Calculated properties

We ran r2SCAN+rVV10 on Na2TlScI6 in R3 and found that its field gradient Vzz (Tl) is 1.13 ×10²¹ V/m², its field gradient's asymmetry (Tl) is 0.00, its field gradient Vzz (Sc) is -0.08 ×10²¹ V/m², its field gradient's asymmetry (Sc) is 0.00, its quadrupole coupling size (Sc) is 0.425 MHz and its highest NQR line (Sc) is 0.091 MHz.